| crystal | case | theory | minimum bond length from adsorbed-species carbon to surface silicon [angstrom] | minimum bond length from adsorbed-species oxygen to surface silicon [angstrom] | minimum bond length from adsorbed-species carbon to surface nickel [angstrom] | maximum C–C bond distance in the adsorbate [angstrom] | longest intra-adsorbate Ni-O bond length [angstrom] | longest intra-adsorbate C-O bond length [angstrom] |
|---|---|---|---|---|---|---|---|---|
| Ni(acac)2 adsorbed on Ni/Si-terminated NiSi(111) precovered with 3.9 CH3 per nm² | 1.54 nm² cell, acac: acetylacetonate | rev-vdW-DF2 | 1.96 | 1.80 | 2.20 | 1.52 | 1.94 | 1.46 |